Task: estimate the r²SCAN + Landauer transport result for Ag substituting for Si at the (110) twin boundary in MnP-type NiSi (1.47 solute atoms per nm²) (remark: this method missed its lab check on pure metals' clean boundaries; may not be converged).
Answer: specific resistance added to the clean boundary's 0.17 fΩ m², specific resistance 1.34 fΩ m², mean electron reflection probability 44.8 % and Landauer conductance per area 0.3343 ×10¹⁵ S/m²

Q: What does LAK + Landauer transport give for O at the (20-21)[1-210] symmetric tilt grain boundary in hcp Ru (interstitial, 1.39 solute atoms per nm²) (remark: the same calculation in r2SCAN missed its lab check on pure metals' clean boundaries; may not be converged)?
A: The specific resistance added to the clean boundary's is 0.061 fΩ m², the specific resistance is 0.527 fΩ m², the mean electron reflection probability is 44.3 % and the Landauer conductance per area is 0.8392 ×10¹⁵ S/m².

Task: estimate the LAK + Landauer transport result for O at the Σ5 (210)[001] symmetric tilt grain boundary in fcc Rh (interstitial, 1.24 solute atoms per nm²) (remark: the same calculation in r2SCAN missed its lab check on pure metals' clean boundaries; may not be converged).
Answer: specific resistance added to the clean boundary's 0.033 fΩ m², specific resistance 0.334 fΩ m², mean electron reflection probability 44.2 % and Landauer conductance per area 1.322 ×10¹⁵ S/m²

Task: estimate the r²SCAN + Landauer transport result for H at the Σ3 (112)[1-10] symmetric tilt grain boundary (coherent twin) in bcc Mo (interstitial, 8.22 solute atoms per nm²) (remark: this method missed its lab check on pure metals' clean boundaries; the functionals differ widely on the added resistance; may not be converged).
Answer: specific resistance added to the clean boundary's 0.041 fΩ m², specific resistance 0.694 fΩ m², mean electron reflection probability 45.4 % and Landauer conductance per area 0.6545 ×10¹⁵ S/m²

Q: What does r²SCAN + Landauer transport give for N in the Σ = 5 (210) symmetric tilt boundary of fcc Ir, tilt axis [001] (interstitial, 6.05 solute atoms per nm²) (remark: this method missed its lab check on pure metals' clean boundaries; may not be converged)?
A: The specific resistance added to the clean boundary's is 0.258 fΩ m², the specific resistance is 0.716 fΩ m², the mean electron reflection probability is 59.5 % and the Landauer conductance per area is 0.8309 ×10¹⁵ S/m².

Q: What does PBEsol + Landauer transport give for the L12 Al3Sc Σ5 (310)[001] symmetric tilt boundary with Si replacing Al (1.89 solute atoms per nm²) (remark: the same calculation in r2SCAN missed its lab check on pure metals' clean boundaries; may not be converged)?
A: The specific resistance added to the clean boundary's is -0.040 fΩ m², the specific resistance is 1.72 fΩ m², the mean electron reflection probability is 50.0 % and the Landauer conductance per area is 0.2907 ×10¹⁵ S/m².

Q: What does LAK + Landauer transport give for Zn at the Σ13 (320)[001] symmetric tilt grain boundary in fcc Cu (substituting for Cu, 4.34 solute atoms per nm²) (remark: the same calculation in r2SCAN missed its lab check on pure metals' clean boundaries; may not be converged)?
A: The specific resistance added to the clean boundary's is -0.004 fΩ m², the specific resistance is 0.116 fΩ m², the mean electron reflection probability is 11.9 % and the Landauer conductance per area is 1.025 ×10¹⁵ S/m².

Q: What does PBEsol + Landauer transport give for S in place of Ti at the (101) twin boundary in C54-phase TiSi2 (1.24 solute atoms per nm², with a the shortest axis and c the longest) (remark: the same calculation in r2SCAN missed its lab check on pure metals' clean boundaries; may not be converged)?
A: The specific resistance added to the clean boundary's is 0.487 fΩ m², the specific resistance is 1.46 fΩ m², the mean electron reflection probability is 48.4 % and the Landauer conductance per area is 0.3320 ×10¹⁵ S/m².

Task: estimate the r²SCAN + Landauer transport result for the Σ3 (112) symmetric tilt grain boundary about the [1-10] axis in CsCl-type NiAl, with Mo substituting for Ni (2.49 solute atoms per nm²) (remark: this method missed its lab check on pure metals' clean boundaries; may not be converged).
Answer: specific resistance added to the clean boundary's 0.441 fΩ m², specific resistance 0.732 fΩ m², mean electron reflection probability 43.4 % and Landauer conductance per area 0.5924 ×10¹⁵ S/m²

Q: What does PBEsol + Landauer transport give for Ti substituting for Co at the Σ11 (113)[1-10] symmetric tilt grain boundary in fluorite CoSi2 (1.07 solute atoms per nm²) (remark: the same calculation in r2SCAN missed its lab check on pure metals' clean boundaries; may not be converged)?
A: The specific resistance added to the clean boundary's is -0.15 fΩ m², the specific resistance is 1.73 fΩ m², the mean electron reflection probability is 58.3 % and the Landauer conductance per area is 0.3379 ×10¹⁵ S/m².

Q: What does PBEsol + Landauer transport give for S at the asymmetric 60° grain boundary (-9 3 4)/(-5 -1 20) in C11b MoSi2 (lowest arrangement found, 3.32 solute atoms per nm²) (remark: the same calculation in r2SCAN missed its lab check on pure metals' clean boundaries; the solute changed the boundary's structure; a lower structure may exist; sensitive to the cell, as the crystal has few channels)?
A: The specific resistance added to the clean boundary's is 11.9 fΩ m², the specific resistance is 30.3 fΩ m², the mean electron reflection probability (incident from the (-9 3 4) grain) is 79.3 %, the mean electron reflection probability (incident from the (-5 -1 20) grain) is 83.0 % and the Landauer conductance per area is 0.02676 ×10¹⁵ S/m².

Q: What does PBEsol + Landauer transport give for the Si-on-Al substitutional defect at a CsCl-type RuAl Σ5 (210)[001] symmetric tilt CSL boundary (2.51 solute atoms per nm²) (remark: the same calculation in r2SCAN missed its lab check on pure metals' clean boundaries; may not be converged)?
A: The specific resistance added to the clean boundary's is 0.24 fΩ m², the specific resistance is 1.94 fΩ m², the mean electron reflection probability is 72.2 % and the Landauer conductance per area is 0.3728 ×10¹⁵ S/m².